We ran r2SCAN+rVV10 on lone Ni atom on a substrate-free pristine GaS single layer (at the site of strongest binding) and found that its distance from the sheet's mid-plane is 0.00 Å, its atoms-in-molecules (AIM) charge on Ni is -0.08 e, its m_Hirshfeld(Ni) is 0.00 Bohr magnetons, its total spin moment of the cell is 0 Bohr magnetons, its closest Ni–S distance is 2.28 Å and its closest Ni–Ga distance is 2.48 Å. We ran r2SCAN+rVV10 on individual Sr atom on a free-standing graphene membrane with one C vacancy, its 3 undercoordinated neighbours replaced by N (transition state for permeation through the layer) and found that its distance from the sheet's mid-plane is 0.22 Å, its atoms-in-molecules (AIM) charge on Sr is 1.53 e, its m_Hirshfeld(Sr) is 0.01 Bohr magnetons, its total spin moment of the cell is 1 Bohr magnetons, its closest Sr–C distance is 2.26 Å and its closest Sr–N distance is 2.28 Å. When single Ca atom on freestanding 1H-phase WS2 monolayer with both S atoms removed from each of two neighbouring columns (transition state for permeation through the layer) is calculated with r2SCAN+rVV10, the distance from the sheet's mid-plane is 0.00 Å, the atoms-in-molecules (AIM) charge on Ca is 1.33 e, the m_Hirshfeld(Ca) is 0.16 Bohr magnetons, the total spin moment of the cell is 2 Bohr magnetons, the closest Ca–W distance is 2.71 Å and the closest Ca–S distance is 3.00 Å. We ran r2SCAN+rVV10 on a single H atom on a pristine freestanding hexagonal SiO2 bilayer (at its landing spot on the sheet) and found that its distance from the midplane of the sheet is 3.58 Å, its partial charge on H (Bader) is 0.01 e, its magnetic moment in the PAW sphere of H is 0.38 μB, its distance from the guest H to the nearest O atom in the sheet is 2.92 Å, its distance from the guest H to the nearest Si atom in the sheet is 3.56 Å and its maximum displacement of the membrane atoms is 0.03 Å. We ran r2SCAN+rVV10 on one Li atom on a free-standing octahedral (1T) ZrS2 monolayer missing one S atom from the upper face and a nearest S atom from the lower face (transition state for permeation through the layer) and found that its distance from the sheet's mid-plane is 0.24 Å, its atoms-in-molecules (AIM) charge on Li is 0.88 e, its closest Li–S distance is 2.31 Å, its closest Li–Zr distance is 2.86 Å and its deformation energy of the sheet is 1.85 eV. We ran r2SCAN+rVV10 on single Sc atom on freestanding 1H-phase WS2 monolayer with both S atoms removed from each of two neighbouring columns (transition state for permeation through the layer) and found that its distance from the sheet's mid-plane is 0.00 Å, its atoms-in-molecules (AIM) charge on Sc is 1.36 e, its closest Sc–W distance is 2.38 Å, its closest Sc–S distance is 2.65 Å and its deformation energy of the sheet is 2.97 eV. When a single Sb atom on free-standing graphene with a four-atom hole made by removing one C and the three atoms bonded to it, whose 6 rim atoms each carry one H (transition state for permeation through the layer) is calculated with r2SCAN+rVV10, the distance from the sheet's mid-plane is 0.22 Å, the atoms-in-molecules (AIM) charge on Sb is 0.82 e, the m_Hirshfeld(Sb) is 0.73 Bohr magnetons, the total spin moment of the cell is 1 Bohr magnetons, the closest Sb–C distance is 2.15 Å and the deformation energy of the sheet is 3.07 eV. We ran r2SCAN+rVV10 on Cr adatom on free-standing graphene with a hexavacancy (one six-membered ring missing) whose 6 rim atoms are replaced by N (where the adatom comes to rest) (remark: this method missed its lab check) and found that its distance from the sheet's mid-plane is 0.00 Å. When single Ir atom on freestanding pristine monolayer WSe2 in the 1H phase (where the adatom comes to rest) is calculated with r2SCAN+rVV10 (remark: this method missed its lab check), the distance from the sheet's mid-plane is 2.71 Å. We ran r2SCAN+rVV10 on silver adatom on freestanding polycrystalline-type graphene with a 21.8° tilt grain boundary of pentagon-heptagon (5-7) dislocations (transition state for permeation through the layer) and found that its distance from the sheet's mid-plane is 0.25 Å, its atoms-in-molecules (AIM) charge on Ag is 0.63 e, its m_Hirshfeld(Ag) is 0.07 Bohr magnetons, its total spin moment of the cell is 1 Bohr magnetons, its closest Ag–C distance is 1.96 Å and its deformation energy of the sheet is 11.42 eV. We ran r2SCAN+rVV10 on molybdenum adatom on freestanding polycrystalline-type graphene with a 21.8° tilt grain boundary of pentagon-heptagon (5-7) dislocations (transition state for permeation through the layer) and found that its distance from the sheet's mid-plane is 0.41 Å, its atoms-in-molecules (AIM) charge on Mo is 1.58 e, its m_Hirshfeld(Mo) is 1.06 Bohr magnetons, its total spin moment of the cell is 1 Bohr magnetons, its closest Mo–C distance is 1.91 Å and its deformation energy of the sheet is 11.02 eV. When one Zn atom on free-standing monolayer 1H-WS2 with one W vacancy (where it lands) is calculated with r2SCAN+rVV10 (remark: this method missed its lab check), the distance from the sheet's mid-plane is 0.00 Å. When one Ni adatom on 6% biaxially tensile-strained free-standing monolayer 1H-MoS2 with two S vacancies, one on each face, as near as they can be (where the adatom comes to rest) is calculated with r2SCAN+rVV10 (remark: this method missed its lab check), the distance from the sheet's mid-plane is 0.29 Å. When single Cr atom on freestanding pristine monolayer 1T-ZrS2 (where the adatom comes to rest) is calculated with r2SCAN+rVV10 (remark: this method missed its lab check), the distance from the sheet's mid-plane is 2.28 Å. When Rh adatom on a free-standing 1H-MoS2 monolayer with a V_S2 column vacancy (top and bottom S of the same column missing) (transition state for permeation through the layer) is calculated with r2SCAN+rVV10, the distance from the sheet's mid-plane is 0.00 Å, the atoms-in-molecules (AIM) charge on Rh is -0.61 e, the m_Hirshfeld(Rh) is 0.11 Bohr magnetons, the total spin moment of the cell is 1 Bohr magnetons, the closest Rh–Mo distance is 2.22 Å and the deformation energy of the sheet is 3.78 eV. When Pt adatom on a free-standing 1H-MoS2 monolayer with a V_S2 column vacancy (top and bottom S of the same column missing) (where the adatom comes to rest) is calculated with r2SCAN+rVV10 (remark: this method missed its lab check), the distance from the sheet's mid-plane is 1.97 Å. When one Mo atom on a free-standing octahedral (1T) HfSe2 monolayer missing one Se atom from the upper face and a nearest Se atom from the lower face (transition state for permeation through the layer) is calculated with r2SCAN+rVV10, the distance from the sheet's mid-plane is 0.90 Å, the atoms-in-molecules (AIM) charge on Mo is -0.33 e, the closest Mo–Se distance is 2.59 Å, the closest Mo–Hf distance is 2.59 Å and the deformation energy of the sheet is 1.20 eV. When a single Cu adatom on free-standing pristine monolayer 1H-MoS2 under 6% biaxial tensile strain (transition state for permeation through the layer) is calculated with r2SCAN+rVV10, the distance from the sheet's mid-plane is 0.00 Å, the atoms-in-molecules (AIM) charge on Cu is 0.34 e, the m_Hirshfeld(Cu) is 0.09 Bohr magnetons, the total spin moment of the cell is 1 Bohr magnetons, the closest Cu–Mo distance is 2.33 Å and the closest Cu–S distance is 2.44 Å. When single Li atom on freestanding pristine monolayer MoTe2 in the 1H phase (where the adatom comes to rest) is calculated with r2SCAN+rVV10 (remark: this method missed its lab check), the distance from the sheet's mid-plane is 3.43 Å. When one Au atom on free-standing pristine monolayer GaS (at its deepest site) is calculated with r2SCAN+rVV10, the distance from the sheet's mid-plane is 0.00 Å, the atoms-in-molecules (AIM) charge on Au is -1.17 e, the m_Hirshfeld(Au) is 0.10 Bohr magnetons, the total spin moment of the cell is 1 Bohr magnetons and the closest Au–Ga distance is 2.50 Å. We ran rev-vdW-DF2 on single Sc atom on freestanding pristine monolayer NbS2 in the 1H phase (where the adatom comes to rest) (remark: the same calculation in r2SCAN+rVV10 missed its lab check) and found that its distance from the sheet's mid-plane is 2.67 Å. We ran r2SCAN+rVV10 on one Re atom on free-standing graphene with a four-atom hole (one C and its three neighbours) whose 6 rim atoms each carry one H (where it lands) (remark: this method missed its lab check) and found that its distance from the sheet's mid-plane is 1.32 Å. We ran r2SCAN+rVV10 on one Sr atom on a free-standing octahedral (1T) SnS2 monolayer missing one S atom from the upper face and a nearest S atom from the lower face (at the site of strongest binding) and found that its distance from the sheet's mid-plane is 0.58 Å, its atoms-in-molecules (AIM) charge on Sr is 1.51 e, its m_Hirshfeld(Sr) is 0.00 Bohr magnetons, its total spin moment of the cell is 0 Bohr magnetons, its closest Sr–S distance is 2.81 Å and its closest Sr–Sn distance is 3.35 Å. When single Mg atom on freestanding pristine monolayer NbS2 in the 1H phase (transition state for permeation through the layer) is calculated with rev-vdW-DF2, the distance from the sheet's mid-plane is 0.91 Å, the atoms-in-molecules (AIM) charge on Mg is 1.62 e, the m_Hirshfeld(Mg) is 0.00 Bohr magnetons, the total spin moment of the cell is 0 Bohr magnetons, the closest Mg–S distance is 2.29 Å and the closest Mg–Nb distance is 2.74 Å.